With r²SCAN on an unrelaxed geometry taken from a crystal, we obtain for gaseous Fe3(CO)9Te2 (from the crystal with space group P-1, 2 formula units per primitive cell) a S = 7 − S = 0 energy difference of 1610 kJ mol⁻¹.